Simulation summary

Q: What does r2SCAN+D3(BJ) give for an arsenic-on-selenium substitution (site 2 of 3) in BiSb3Se3Te3 in Cm (1 in 9) (remark: doubtful: the moment doesn't fit the electron count, so bands are partly filled on this k-mesh)?
A: The total magnetization of the cell is 0.555 μ_B and the maximum spin magnetic moment on a single atom is 0.058 μ_B.

Q: What does LDA give for a sheet of 3R-MoS2 in R3m (1 layer)?
A: The electron affinity χ is 4.36 eV.
When MoS2 (P63/mmc) is measured, the electron affinity is 4 eV.

Q: What does PBE give for a sheet of SnCr2SiSe6 (remark: doubtful)?
A: The electron affinity χ is 4.86 eV.

Task: estimate the r2SCAN+D3(BJ) result for Mo2SSe2Te in P21/m.
Answer: electron band mass 0.67 m0

Task: estimate the PBE result for a (111) slab of AuCu3-type LaPd3 (9.6 Å film).
Answer: density of states N(E) averaged over approximately E_F ± 0.2 eV 0.314 states/eV per atom

Task: estimate the LDA result for a neutral H interstitial in Bi2Ru2O7 in I41/amd (44-atom cell, from the pure elements) (remark: doubtful).
Answer: formation energy 0.30 eV

Q: What does PW91 give for a silver-on-zinc substitution (next to 3 S and 1 Te) in Zn6S4TeSe in R3 (1 in 12) (remark: doubtful: it includes the strain energy of another functional's geometry)?
A: The substitutional energy is 1.91 eV.

Task: estimate the PET-OMat-S (machine-learned potential) result for a (110) slab of B2 cobalt monosilicide (7.9 Å film).
Answer: E_surf 0.80 J/m²